Simulation summary

We ran r2SCAN on Cl_C in 4H-SiC in P63mc, hexagonal (4H polytype, charge -1, on the C site with 4 Si at 1.88 to 1.90 Å) (remark: such values missed their lab check) and found that its initial-state C 1s binding-energy shift from the perfect crystal (one atom 3.1 Å from the defect's centre, the 3rd highest in value of 3 sorts there) is -0.38 eV, its initial-state C 1s binding-energy shift from the perfect crystal (mean over 5 atoms 3.1 Å from the defect's centre, the 2nd highest in value of 3 sorts there) is -0.28 eV, its initial-state C 1s binding-energy shift from the perfect crystal (mean over 6 atoms 3.1 Å from the defect's centre, the highest in value of 3 sorts there) is 0.13 eV and its initial-state C 1s binding-energy shift from the perfect crystal (mean over 3 atoms 5.4 Å from the defect's centre) is -0.41 eV.